Computed values

With r2SCAN meta-GGA, we obtain for Bi2Te2O5(TeO3)2 [P21/c] an electron band mass of 1.60 m_e.
With r2SCAN+rVV10, we obtain for F10NbP [No. 2] an electron band mass of 12.00 m_e.
Calculations on K2WBr6 [I4/m] with r2SCAN+U+rVV10 yield an electron band mass of 1.30 m_e.
Calculations on BiRbSSe [No. 160] with r2SCAN+rVV10 yield an electron band mass of 0.24 m_e.
With r2SCAN meta-GGA, we obtain for BiCo2InNb2 [No. 122] an electron band mass of 1.50 m_e.
Calculations on CaF6HgK2 [No. 14] with r2SCAN meta-GGA yield an electron band mass of 0.82 m_e.
With r2SCAN+U, we obtain for F5O7V4 [No. 1] an electron band mass of 2.70 m_e.
Calculations on C15H11NO4 [No. 2] with r2SCAN+rVV10 yield an electron band mass of 3.80 m_e.
Calculations on ordered K0.5Li0.5NH2 [No. 62] with r2SCAN+rVV10 yield an electron band mass of 0.52 m_e.
With r2SCAN+rVV10, we obtain for K2Np2S6U [No. 12] an electron band mass of 2.80 m_e.
With r2SCAN meta-GGA, we obtain for Na3Tb3ZrS8 [R-3m] an electron band mass of 0.77 m_e.
With r2SCAN meta-GGA, we obtain for O2RbSb [No. 15] an electron band mass of 0.94 m_e.
Calculations on BaC2NiO6 [No. 166] with r2SCAN+U yield an electron band mass of 3.60 m_e.
With r2SCAN meta-GGA, we obtain for SrCu2Se2 [Fddd] an electron band mass of 0.16 m_e.
Calculations on Br6InScTl2 [No. 148] with r2SCAN+rVV10 yield an electron band mass of 1.00 m_e.
Calculations on CuPaRbSe3 [No. 63] with r2SCAN+rVV10 yield an electron band mass of 6.00 m_e.